First-principles data

r²SCAN run on Ba2CuGeSi2 [Fmmm] finished: net spin moment = 0.00 Bohr magnetons per atom
r²SCAN run on AuPd3Ca2 [No. 166] finished: net spin moment = 0.00 Bohr magnetons per atom